DFT results

crystal & symmetry & case & method & result \\
\hline
orthorhombic BaAu$_{10}$Sn & #47 & 119Sn Mössbauer resonance & r2SCAN & Sn Mössbauer isomer shift with respect to CaSnO$_{3}$ or SnO$_{2}$ 3.23 mm/s; ΔE$_{Q}$(Sn) -0.91 mm/s; V$_{zz}$(Sn) 9.96 ×10²¹ V/m²; EFG asymmetry (Sn) 0.81 \\
orthorhombic TiRuRhIr & #47 & - & r2SCAN & mean Bader effective charge Q$_{B}$ of Ti 1.56 e; mean Bader effective charge Q$_{B}$ of Ru -0.23 e; mean Bader effective charge Q$_{B}$ of Rh -0.49 e; mean Bader effective charge Q$_{B}$ of Ir -0.84 e \\
hexagonal Nb$_{4}$NiInC$_{2}$ & #187 & - & r2SCAN & V$_{zz}$(Ni) -4.01 ×10²¹ V/m²; EFG asymmetry (Ni) 0.00; Ni NQCC (absolute value) 15.7 MHz; highest Ni NQR frequency 7.86 MHz; V$_{zz}$(In) -20.3 ×10²¹ V/m²; EFG asymmetry (In) 0.00 \\
rhombohedral PdTe & #160 & - & r2SCAN & V$_{zz}$(Pd) -5.42 ×10²¹ V/m²; EFG asymmetry (Pd) 0.41; Pd NQCC (absolute value) 86.4 MHz; highest Pd NQR frequency 25.1 MHz; V$_{zz}$(Te) 4.36 ×10²¹ V/m²; EFG asymmetry (Te) 0.33 \\